Simulation summary

According to HSE06 hybrid DFT, SnGe2SiSe8 in P-4 has a calculated energy band gap of 2.7 eV.
At the HSE06 hybrid DFT level, AlNaAsH in P63mc shows a calculated energy band gap of 2.8 eV.